crystal & space group & system & functional & remark & frequency of the lowest Γ-point optical mode (negative values denote imaginary frequencies) [1/cm] \\
\hline
Sn$_3$Bi$_2$Se$_6$ & P$\bar{3}$1m & - & PET-MAD-S 1.6 (machine-learned potential) & - & -49.98 \\
ZrTi$_2$WC$_4$ & C2/m & - & SevenNet-l3i5 (machine-learned potential) & - & 105.7 \\
Nb$_2$CoSb & P2$_1$/m & - & PET-OMat-S (machine-learned potential) & - & 91.79 \\
ordered Ta$_{0.5}$Nb$_{0.5}$W$_3$ & P4/mmm & - & hybrid DFT (HSE06) & - & 130.7 \\
MgNbPt$_2$ & P4/mmm & - & PET-OMAD-S (machine-learned potential) & - & 88.96 \\
Ni$_3$CuAl$_2$ & P3m1 & - & hybrid DFT (HSE06) & - & 75.63 \\
TaTiCo$_3$Cu & R3m & - & EAM (force field) & - & 59.76 \\
Fe$_5$Pt$_4$Mn & P4/mmm & - & DFT (PBEsol) & - & 49.94 \\
Sc3InGa2Al4As10 & C2 & - & PET-MAD-S 1.6 (machine-learned potential) & - & 30.94 \\
Li2Ta2SeTe3 & P3m1 & - & DFT (PBEsol) & - & 31.66 \\
Mo$_2$P & I4/mcm & - & DFT (PBEsol) & - & 142.2 \\
CuGa$_2$AsS$_2$ & I$\bar{4}$m2 & - & DFT (PBEsol) & - & 67.08 \\
SrTiV2O8 & P-3m1 & - & PET-MAD-S 1.6+D3(BJ) (machine-learned potential) & - & -32.01 \\
Y$_4$NO$_3$ & Pm$\bar{3}$m & - & DFT (PBEsol) & - & 166.3 \\
ordered Mg$_{0.5}$Zn$_{0.5}$LaIn & Immm & - & hybrid DFT (HSE06) & - & 48.50 \\
Cs$_3$Ag$_2$I & P4/mmm & - & DFT (LDA) & doubtful: it relaxed to a cell whose proportions differ from the given one's by over 8% & 27.41 \\
Hf3AuN & Pm-3m & - & DFT (PBEsol) & - & 78.75 \\
ZrAgZn & P$\bar{6}$2m & - & DFT (PBEsol) & - & 72.42 \\
Cd$_2$Be$_3$Te$_5$ & I$\bar{4}$m2 & - & PET-OMat-S (machine-learned potential) & - & 35.69 \\
K$_2$AgAuTe$_2$ & P$\bar{6}$m2 & - & MACE-MPA-0 (machine-learned potential) & - & 24.52 \\
Pb2CdTe3 & I4/mmm & - & DFT (PBEsol) & - & -33.61 \\
WPd2Pt & I4/mmm & - & MACE-MPA-0 (machine-learned potential) & - & 84.20 \\
ordered Sr$_{0.5}$Ca$_{0.5}$ZrO$_3$ & P4/mmm & - & SevenNet-0 (machine-learned potential) & - & -192.2 \\
C$_2$H$_{12}$F$_6$N$_6$Ti & C2/m & at a pressure of 8 GPa & r²SCAN+D3(BJ) & - & 62.34 \\
MgZnSe2 & P-6m2 & +1% uniaxial strain along [0001] & DFT (LDA) & - & -89.08 \\
SrNiSeO6 & P312 & - & MACE-MPA-0+D3(BJ) (machine-learned potential) & - & 112.0 \\
VRuFeIn & F$\bar{4}$3m & - & PET-OMat-S (machine-learned potential) & - & 130.2 \\
FeGa$_2$ & Fddd & - & PET-OMat-S (machine-learned potential) & - & 61.40 \\
SrLa$_2$ZrO$_6$ & R$\bar{3}$ & - & SevenNet-l3i5 (machine-learned potential) & - & 107.5 \\
Pt$_2$NiCuAl$_6$ & Amm2 & - & PET-OMat-S (machine-learned potential) & - & -87.83 \\
Cu$_5$Co$_7$ & P3m1 & - & MACE-MPA-0 (machine-learned potential) & - & 30.35 \\
Mg$_2$BeCd$_3$Se$_6$ & P3m1 & - & PET-OMat-S (machine-learned potential) & - & 24.59 \\